gaseous La(NH2)(NMe2)2⁻, doublet, anion of: amidobis(dimethylamido)lanthanum by ωB97X-D3(BJ) => shortest centre–ligand La–N bond distance 2.340 Å, maximum centre-to-ligand La–N distance 2.355 Å, smallest ∠(N–La–N) 107 °, largest angle subtended at La by two N atoms 112 °
WSi2 [I4/mmm], Ge migration by the vacancy mechanism, on Si's site, paired with a vacancy of Si by RPBE on r²SCAN geometries (remark: not checked against measurements; may not be converged with the cell's size) => solute–vacancy binding enthalpy at 0 K (positive when the pair is bound) 0.20 eV
polar orthorhombic (Pca21) Hf0.5Zr0.5O2, (101) thin film, in-plane biaxial strain -1%, one Hf16Zr16O64 quasirandom supercell, homogeneous ferroelectric switching with the path passing through the tetragonal polymorph by r²SCAN+rVV10 => volume per cation site (TS) 33.22 Å^3, calculated band gap E_g (at the transition state) 4.95 eV
rearranged amorphous Al2O3 with F, one impact of a neutral 35 eV Ar atom, incidence 0° from the normal, target 0.1 Å from the outermost atom, F, straight path 0.07 Å from F elevated 1.3 Å above the top and 0.98 Å from Al at the top, T_slab = 0 K, depth counted down from the host's highest atom, negative above by r²SCAN molecular dynamics (remark: one trajectory, not a mean; a learned potential made the glass) => projectile's kinetic energy 51.5 fs into the simulation 1.70 eV, projectile's kinetic energy 75.9 fs into the simulation 0.96 eV, projectile's kinetic energy 149.3 fs into the simulation 0.79 eV, projectile's kinetic energy 175.1 fs into the simulation 1.28 eV, projectile's kinetic energy 199.8 fs into the simulation 1.27 eV, projectile's kinetic energy 251.7 fs into the simulation 1.25 eV
Ni [Fm-3m], free-standing 1.21 nm thick (100) film, 7 atomic layers by r²SCAN on rescaled PBEsol geometries => N(E_F) 1.30 states/(eV atom)
HI/Ru(0001) precovered with cod at a density of 1.3 nm⁻², 1.59 nm² cell, cod: 1,5-cyclooctadiene by RPBE//rev-vdW-DF2 (remark: the same calculation in rev-vdW-DF2 missed its lab check on clean surfaces; an adsorbed state may be short-lived; the clean surface's cell may differ in width) => E_ads − E_ads(clean surface), positive if weaker 0.18 eV
GaN, boron incorporated on the gallium sublattice complexed with indium incorporated on the gallium sublattice, charge +1, spin 1/2, about C1 symmetry, nucleus: N with 4 Ga at 1.95 Å, 2.97 Å from the atom with the most spin by r²SCAN on HSE06 geometries (remark: in a test radical the isotropic part was over 25% off the all-electron value) => isotropic ¹⁴N hfcc 5.30 MHz, ¹⁴N anisotropic hyperfine constant b (A∥ = a + 2b) 2.92 MHz
amorphous ZrF4 (a-ZrF4), reaction Zr(OCH3)2* + F* + Si(CH3)3(OCH3)(g) → Zr(OCH3)3* + SiF(CH3)3(g) at a top Zr atom (originally bonded to 6 F), periodic surface cell, 1.39 nm² in area by HSE06-D3(BJ)//r²SCAN+rVV10 (remark: not checked against measurements; a state may be metastable; one site of one small amorphous model) => ligand uptake energy (negative = exothermic) -0.21 eV
O-deficient site (V_O) with added S close to the a-Al2O3/a-InGaZnO4 interface, a-Al2O3 side of interface 1, d = 0.6 Å by HSE06 hybrid DFT (remark: one site in one model; the passivant doesn't stay bonded at the defect; includes a wider rearrangement of the stack; an unsure charge correction; its depth differs with its charge; this method missed its lab check) => (+6/+4) charge transition level above the VBM of amorphous InGaZnO4 1.27 eV
antipolar orthorhombic (Pbca) HfO2 with Mg on 6.25% of the cation sites and compensating vacancies on 3.12% of the O sites, clamped to the polar phase's (001) plane at -2% biaxial strain, in its own lowest orientation, one quasi-random Hf30Mg2O62 cell by DFT (PBEsol) (remark: not checked against measurements) => calculated band gap E_g (counting any defect levels) 4.01 eV
HfZrO4 [No. 7], oxygen vacancy defect complexed with an oxygen vacancy defect, O site with Hf×2, Zr×1 at ⟨d⟩ = 2.11 Å plus O site with Hf×2, Zr×2 at ⟨d⟩ = 2.19 Å, spin moment 0 μB at q = -2, 1 μB at q = -3 by DD-r²SCAN (remark: one charge is never the lowest (negative U); such values missed their lab check) => E(q = -2, R_eq of q = -3) − E(q = -2, R_eq of q = -2) 0.90 eV, dimensionless Huang–Rhys coupling constant S for the defect relaxing in charge state -2 from its charge -3 geometry 25, 1D effective phonon energy ħΩ, charge -2, -2/-3 CCD 29 meV, E(q = -3, R_eq of q = -2) − E(q = -3, R_eq of q = -3) 0.68 eV, dimensionless Huang–Rhys coupling constant S for the defect relaxing in charge state -3 from its charge -2 geometry 17, 1D effective phonon energy ħΩ, charge -3, -2/-3 CCD 29 meV
an O vacancy holding one H in amorphous Sn-Zn oxide (Sn:Zn = 1:1), charge +1, with H bonded to Zn at 1.87 Å, Sn at 1.93 Å, and 2.89 Å from the nearest O by r2SCAN meta-GGA (remark: a learned potential made the glass; this method's wavenumbers just missed their lab check) => ω_max of H (harmonic) 1194 cm-1, Bader charge of H -0.46 e
4H-SiC, phosphorus incorporated on the silicon sublattice complexed with scandium incorporated on the silicon sublattice, ground-state configuration in each charge state by HSE06 hybrid DFT (remark: not checked against measurements) => ΔE_f (q = +1, E_F = E_VBM) at a hydrostatic volume change ΔV/V_0 = -1.5% 139 meV, ΔE_f (q = +1, E_F = E_VBM) at a hydrostatic volume change ΔV/V_0 = +1.5% -137 meV, formation energy at -2% (001) biaxial strain relative to the unstrained crystal, charge state +1, Fermi level at the valence band maximum 508 meV, formation energy at +2% (001) biaxial strain relative to the unstrained crystal, charge state +1, Fermi level at the valence band maximum -368 meV, strain-induced shift in formation energy for the lowest-energy defect orientation, uniaxial stress along [100], -1% strain, q = +1, E_F = E_VBM 131 meV, strain-induced shift in formation energy for the lowest-energy defect orientation, uniaxial stress along [100], +1% strain, q = +1, E_F = E_VBM -81 meV
wurtzite GaN alloyed with Sr and Zr at 4.17% and 4.17% of the cation sites, respectively, fully relaxed, one Ga44Sr2Zr2N48 SQS, lowest unconstrained polarization switching pathway found for 48 f.u. by r2SCAN meta-GGA (remark: not checked against measurements) => polarization reversal barrier 97.6 meV per formula unit
O-vacancy defect near the interface of an amorphous ZrO2 film on amorphous Al2O3, 5.4 Å into the amorphous ZrO2 from interface 1, total charge +2, reaction: H in the O vacancy + H on a nearby anion → the vacancy + H2 by r2SCAN meta-GGA (remark: one path at one site in one model; not checked against measurements) => forward reaction barrier 0.40 eV, activation energy of the reverse reaction 0.53 eV, reaction energy ΔE_r (E_FS − E_IS) -0.13 eV
cubic Y2O3 [Ia-3], Zr on Y's site next to interstitial O, charge +1, on the Y site with 6 O at 2.25 to 2.33 Å, atom: Zr with 7 O at 2.12 to 2.22 Å, part of the defect by HSE06 ΔSCF on r²SCAN geometries (remark: such values missed their lab check, which had only other elements) => Zr 3d core-level shift with respect to Zr_Y in the +1 charge state -0.11 eV
NH2(ads) on clean Nb(110), non-dissociative adsorption, θ = 0.81 nm⁻² by rev-vdW-DF2 => shortest bond from adsorbate N to surface Nb 2.25 Å
alpha-cristobalite SiO2 (101) surface carrying 4.9 × 10¹⁴ single silanols/cm², band of the antisymmetric Si-O stretch of O bonded to two Si (one mode per cell) at the reacting site after the step Si-O-H* + HfCl4 → Si-O-HfCl3* + HCl (earlier: SiCl4 binds at O-H and loses Cl as HCl, then H2O replaces the grafted group's Cl with OH, releasing HCl (three times)), computational cell 1.6 nm² in area by r²SCAN+rVV10 (remark: the product may have lower forms) => mean bond distance of the stretching bonds 1.606 Å, Cartesian harmonic force constant k coupling the two atoms along their bond 27.5 eV/Å², contrib. of named motion to band 74 %
amorphous In-Ga-Zn-O (In:Ga:Zn = 1:2:1), O atom (bonded to 2 Ga; 1.75 Å from the defect) at interstitial H (charge -1; as a hydroxyl; nearest metals Zn at 2.3 Å, Ga at 2.6 Å, In at 2.7 Å, In at 2.7 Å and In at 2.8 Å) by HSE06 on r²SCAN geometries (remark: such values missed their lab check; a learned potential made the glass; metals trap two of the electrons, and in HSE06 such forms are almost never as stable as charge +1; includes a lasting rearrangement of the glass) => ¹⁷O quadrupolar coupling constant C_Q 5.80 MHz
interstitial Si near the interface of SiO2 on Si(001) (model 3), 0.2 Å into the amorphous SiO2 from interface 1, bonded to 2 O + 2 Si at charge +2, bonded to 1 O + 2 Si at charge 0, Fermi level at the VBM of Si, against Si by HISS (remark: one site in one model; the defect moves or rebonds away from this site; its depth differs with its charge; not checked against measurements) => E_f (q = +1) 2.02 eV
Si, substitutional aluminum impurity complexed with a substitutional aluminum impurity, net magnetization 1 μB (q = -1), 0 μB (q = -2) by HSE06 hybrid DFT (remark: the pair isn't bound at some charges; from an extrapolated curve; such barriers missed their lab check, and real ones can be far lower) => classical barrier for hole capture at charge state -2 (configuration-coordinate diagram) 1.79 eV
aqueous cleavage of the Si-O bond of Si-OH at a bridgehead of the cage Si(OSiH2O)3SiH (a cluster model of SiO2) by water, 3 additional explicit water molecules, pure water, associative mechanism by ωB97M-V/SMD//B3LYP-D4 (remark: this method missed its lab check) => gas-phase electronic contribution to the activation free energy at 25 °C 27.3 kJ mol⁻¹, implicit solvation term in ΔG‡ (25 °C) -11.9 kJ mol⁻¹, zero-point energy contribution to the Gibbs free energy of activation at 25 °C 14.7 kJ mol⁻¹, thermal enthalpy term ΔH‡_therm of the Gibbs energy of activation at 25 °C -5.7 kJ mol⁻¹, entropy term (-TΔS) of the free energy barrier at 25 °C 61.5 kJ mol⁻¹
p(2×2) asymmetric-dimer reconstruction of clean Ge(100), C atom (bonded to 3 H and N; one of 6 alike) of intact adsorbed ZrCp(NMe2)3, adsorbed at a surface density of 0.78 × 10¹⁴ per cm² by r²SCAN on r²SCAN+rVV10 geometries => ground-state q_Bader(C) 0.27 e, Bader charge on C in the core-hole state, including the charge of the hole -0.81 e, Bader electrons gained by the adsorbate upon core-hole creation (overestimates the charge transfer) 0.20, range of initial-state C 1s core-level shifts among like atoms (max − min) 0.54 eV
hydroxylated monoclinic HfO2(001), with 7.6 bridging OH per nm², reaction O-H* + O-AlMe(OiPr)* → (O)2Al(OiPr)* + CH4 (later ligand exchange; following O-H* + AlMe2(OiPr) → O-AlMe(OiPr)* + CH4; the grafted Al is bonded to two O and one OH of the surface), 1.06 nm² cell by r²SCAN+rVV10 => highest occupied orbital energy E_HOMO of the reacted slab (vacuum level at zero, any gaseous product desorbed) -6.59 eV, vacuum-aligned lowest empty level of the slab after reaction and purge of any gaseous product -1.83 eV, change in slab dipole per cell along the outward normal from before to after the step, once any volatile product has left 0.22 e Å